Computed values

wurtzite Al0.86B0.14N(0001) film sandwiched between N-terminated TiN(111) electrodes under short-circuit conditions, t = 8 cation layers, cation-ordered alloy (minority species in zigzag chains), TiN (B1) strained to lattice-match the film, monodomain state / r2SCAN+rVV10 (remark: not checked against measurements; an electrode reconstructed; an interface reacted) / out-of-plane polarization Pz of the film's central structure, evaluated at zero field with the nonpolar layered hexagonal phase as the reference: 138.3 μC/cm² / mid-film electric displacement: 138.3 μC/cm² / out-of-plane strain at the film center relative to bulk with the same in-plane lattice parameters: 0.1 %
a-InGaZnO (In:Ga:Zn = 2:1:2), Zn atom (bonded to 4 O; to 5 O without the defect; 2.20 Å from the defect) at an O vacancy with one H 2.9 Å away (charge -1; as H on metal; the missing O was bonded to 2 Ga and 1 Zn; the metals nearest to the vacant site are In at 2.1 Å, In at 2.1 Å, Zn at 2.2 Å, Zn at 3.3 Å and Ga at 3.4 Å) / LAK on r2SCAN geometries (remark: such values missed their lab check; a learned potential made the glass; it may ionize in a larger cell; metals trap two of the electrons, and in HSE06 such forms are almost never as stable as charge +1; includes a lasting rearrangement of the glass) / electric quadrupole interaction constant C_Q(⁶⁷Zn): -28.6 MHz
hydroxylated (-111) surface of monoclinic ZrO2 with 4.5 bridging OH groups per nm², surface O atom (bonded to 3 Zr, and to Si of the adsorbate; 0.8 Å below the adsorbate-free surface's top heavy atom) beside intact adsorbed Si(OEt)4, 0.75 nm⁻² coverage / r2SCAN on r2SCAN+rVV10 geometries (remark: a bond of the surface opens) / Bader effective charge of oxygen in the ground state: -1.47 e / Bader atomic charge q(O) in the core-hole final state, hole charge counted: -0.88 e
a-InGaZnO (In:Ga:Zn = 2:1:3), In atom (bonded to 6 O; 3.69 Å from the defect) at interstitial H (charge +1; as a hydroxyl; nearest metals Zn at 2.4 Å, In at 2.5 Å, Zn at 2.7 Å, In at 2.7 Å and Ga at 3.0 Å) / r2SCAN (remark: not checked against measurements; a learned potential made the glass; includes a lasting rearrangement of the glass; without the cell's charged background, about 0.2 eV higher per unit of positive charge; with the core hole its sign may differ) / In 1s XPS binding energy shift (initial-state approximation) referenced to the mean of all In sites in the defect-free film: -0.26 eV / initial-state In 1s core-level binding energy shift relative to the same atom in the defect-free structure: 0.08 eV
diamond(100)-(2×1), with one H on each dimer atom, after replacing 7.9 H per nm² by Br, removal of one surface atom as CBr2(g), periodic surface cell, 1.01 nm² in area / r2SCAN+rVV10 (remark: not checked against measurements; an upper bound) / ΔE_rem (minimum over sites found, any ligands supplied by the surface): 8.42 eV
AlH(CH3)2(ads) → AlH(CH3)(ads) + CH3(ads) on Al3Ti(110) (Al termination, Br precoverage 8.6 nm⁻²), slab area 1.4 × 10⁻¹⁴ cm² per cell / r2SCAN+rVV10//rev-vdW-DF2 (remark: the same calculation in rev-vdW-DF2 missed its lab check on clean surfaces' barriers; the surface itself rearranges; the layer rearranges into a lower form than its reference; an adsorbed state may be short-lived; the layer has a lower arrangement that the search missed; the barrier may be far too high, as the path may not begin at the reactant's lowest pose; counts from the reactant's rearranged layer; may include a further rebuilding of the surface; only an estimate, as no saddle converged) / activation energy (Ea) relative to the adsorbed reactant state: 1.48 eV
wurtzite Al0.75Sc0.25N with Si on 8.33% of the cation sites and C on 8.33% of the anion sites, zero stress, single Al32Sc12Si4C4N44 SQS, homogeneous polarization switching via the nonpolar h-BN-like phase / LDA (remark: the same calculation in r2SCAN+rVV10 missed its lab check; real films switch at far lower fields) / intrinsic coercive field for forward switching, from the steepest slope of the energy path: 14.4 MV/cm / intrinsic coercive field from the maximum slope of the switching path, backward: 13.5 MV/cm
OH-covered monoclinic HfO2(-111) (2.3 terminal OH nm⁻², 2.3 bridging OH nm⁻²), band of the O-H stretch of OH bonded to Hf and Mo (one mode per cell) at the reacting site after the step O-MoF5* + H2O → O-MoF4(OH)* + HF (earlier: MoF6 binds at O-H and loses F as HF), computational cell 1.3 nm² in area / r2SCAN+rVV10 (remark: such values missed their lab check in r2SCAN+rVV10; other bonds also changed, which the equation doesn't show; the product may have lower forms) / band position (harmonic approximation): 3766 cm^-1 / Morse-corrected vibrational frequency: 3578 cm^-1 / harmonic band position after H → D exchange: 2741 cm^-1